First-principles data

Within PBEsol on HSE06 geometries, B on Si's site next to B on Si's site in 4H-SiC (P63mc) (4H polytype, charge -1, spin 1/2, on the hexagonal site of Si and the hexagonal site of Si, about C1 symmetry, nucleus: C with 1 B at 1.66 Å and 3 Si at 1.89 to 1.92 Å, 3.17 Å from the atom with the most spin) is found to have an isotropic HFCC for ¹³C of 7.12 MHz, an axial component b of the carbon-13 hyperfine tensor (A∥ = a + 2b) of 3.27 MHz and an integrated spin magnetization in the atom's Voronoi volume of 0.030 electrons.